Simulation summary

formula & symmetry & case & method & remark & result \\
\hline
AlN & P63mc & ordered alloy with Sc on 1 of 8 Al sites, wurtzite structure, neutral Al7ScN8 cell of symmetry P3m1 & RPBE & - & average cell edge a reduced to the host unit cell 3.201 Å; c_avg (host-cell basis) 5.081 Å \\
freestanding HfO2 membrane with (100) faces and 6 cation layers, derived from the antipolar orthorhombic Pbca polymorph & - & indexed with a = 10.0 Å, b = 5.2 Å, c = 5.0 Å, (2×1) surface cell, unpassivated & r2SCAN+rVV10 & not checked against measurements & effective CN in cation plane 1, numbered from the surface inward and averaged over both faces 5.1; effective CN in cation plane 2, numbered from the surface inward and averaged over both faces 6.5; effective CN in cation plane 3, numbered from the surface inward and averaged over both faces 6.8 \\
(0001)-oriented α-quartz SiO2 with 2 F in place of each of 1.4 O atoms per nm² of its originally bare, siloxane-bridged surface & - & surface unit cell of 1.44 nm² & r2SCAN+rVV10 & - & total number of ruptured back bonds in the cell 0.0 \\
bare Mo(110) & - & (cyclopentadienyl)trimethoxohafnium adsorbed, 1.12 nm² cell & transition-state theory on optB88-vdW//r2SCAN+rVV10 & not checked against measurements & Arrhenius activation energy of molecular desorption at 250 °C 2.93 eV; log10[k_des,mol (s⁻¹)] at 150 °C -11.9; log10[k_des,mol (s⁻¹)] at 250 °C -5.2; log10[k_des,mol (s⁻¹)] at 350 °C -0.7; log10[k_des,mol (s⁻¹)] at 450 °C 2.6 \\
amorphous InGaZnO_x (In/Ga/Zn molar ratio 4/2/3) & - & Zn atom (bonded to 4 O at 1.89 to 2.05 Å), defect-free, melt-quenched sample 3 & r2SCAN & such values missed their lab check; a learned potential made the glass & electric quadrupole interaction constant C_Q(⁶⁷Zn) -19.6 MHz; electric field gradient asymmetry parameter 0.40 \\
gas-phase ion-pair formation e⁻ + AlMe2(AsH3) → AlMe2⁻ + AsH3⁺ + e⁻ & - & - & B2GP-PLYP-D3(BJ)//ωB97X-D3(BJ) & not checked against measurements & thermodynamic energy threshold E_thr at 0 K 9.15 eV \\
diamond cubic Si & Fd-3m & tellurium-vacancy complex, charge +1, spin 1/2, about Cs symmetry, nucleus: Si with 4 Si at 2.36 Å, 3.81 Å from the atom with the most spin & PBEsol on HSE06 geometries & - & spin-up minus spin-down electron count in the atom's Voronoi cell 0.034 electrons \\
β-Si3N4(0001) with 6.0 OH/nm² and 6.0 NH/nm² & - & reaction Ru(tmm)(CO)3 → Ru(tmm)(CO)2* + CO (Ru(tmm)(CO)3 = tricarbonyl(trimethylenemethane)ruthenium) at a full inhibitor layer of bis(dimethylamino)dimethylsilane (bound by SiMe2(NMe2)2 + H* → SiC4H12N* + C2H7N; 2.0 per nm²), 1.50 nm² surface unit cell & optB88-vdW//r2SCAN+rVV10 & not checked against measurements; from a constrained structure, not a true saddle; the slab has a lower form & transition-state energy relative to the separated reactants 3.13 eV; energy barrier with respect to the adsorbed state 3.69 eV; inhibitor-induced shift in transition-state energy (inhibited minus uninhibited surface, each at its best site) 2.19 eV \\
CoAl & Pm-3m & freestanding 0.2-nm-thick (110)-oriented thin film, thickness 1 ML, temperature 300 K, current direction [001] & r2SCAN on rescaled PBEsol geometries & not checked against measurements & ballistic conductance per unit width at E − E_F = -0.2 eV 2.44 G₀/nm; ballistic conductance per unit width at E − E_F = -0.1 eV 2.49 G₀/nm; ballistic conductance per unit width at E − E_F = +0.1 eV 2.96 G₀/nm; ballistic conductance per unit width at E − E_F = +0.2 eV 3.46 G₀/nm \\
splitting of chemisorbed CHNH into adsorbed HCN and a hydrogen adatom on Al-terminated θ-CuAl2(001) & - & - & r2SCAN+rVV10//rev-vdW-DF2 & not checked against measurements; the surface itself rearranges & ΔE_rxn (species adsorbed separately) 0.79 eV \\
elementary step CH3C(CH)O* + * → CH2C(CH)O* + H* on NiSi2(111) with Si termination & - & - & optB88-vdW//rev-vdW-DF2 & the same calculation in rev-vdW-DF2 missed its lab check & activation energy (E_a) relative to the adsorbed reactant state 1.13 eV \\
amorphous InGaZnO4 of low density (5.53 g/cm³) & - & O atom (bonded to 2 Ga and 1 Zn; 2.95 Å from the defect) at an O vacancy (charge +2; the missing O was bonded to 1 In, 2 Ga and 1 Zn; nearest metals Ga at 2.1 Å, Ga at 2.2 Å, In at 2.5 Å, Zn at 2.8 Å and Ga at 3.7 Å) & HSE06 on r2SCAN geometries & such values missed their lab check; a learned potential made the glass & ¹⁷O NMR quadrupolar coupling parameter C_Q -6.46 MHz \\
tetragonal (P42/nmc) ZrO2 with Gd on 6.25% of the cation sites, Sc on 6.25% of the cation sites and compensating vacancies on 3.12% of the O sites & - & stress-free, one quasi-random Zr28Gd2Sc2O62 cell & LDA & the same calculation in r2SCAN+rVV10 missed its lab check; a more distorted form of the stress-free polar phase is lower & energy difference from the polar Pca2_1 phase, E − E(Pca2_1) -41.2 meV per formula unit \\
TaPt3 & Pmmn & r2SCAN structure, axes a < c < b & r2SCAN + Boltzmann transport with a constant mean free path & this method missed its lab check; so anisotropic that a polycrystal's value can lie far from the mean & Hall carrier density at 295 K from the absolute value of the average Hall coefficient 3.10 ×10²² cm⁻³; Hall mobility per nm of mean free path at 295 K 1.27 cm2/V·s \\
an adlayer of atomic Co on Si-terminated CoSi2(111) & - & 1.12 nm² cell & optB88-vdW//rev-vdW-DF2 & not checked against measurements & mean formation energy per adsorbate at 0.9 per nm², against Co(s) -0.21 eV; mean formation energy per adsorbate at 2.7 per nm², against Co(s) -0.09 eV; mean formation energy per adsorbate at 5.4 per nm², against Co(s) 0.02 eV; mean formation energy per adsorbate at 8.1 per nm², against Co(s) 0.13 eV \\
Zr3Hg & Pm-3n & r2SCAN-optimized geometry & PBEsol + Boltzmann transport with a constant relaxation time & the same calculation in r2SCAN missed its lab check on Hall coefficients for a constant mean free path & ordinary low-field Hall coefficient R_H at 295 K (negative for electrons) 2.03 ×10⁻¹⁰ m³/C \\